DFT results

DFT-r2SCAN run on AlMoNb₂ [Pm3̄m] finished: electronic DOS in a window of about ±0.4 eV centered on the Fermi energy = 0.731 states/eV per atom, total energy with respect to the Fm3̄m-ordered phase = -44.23 meV/atom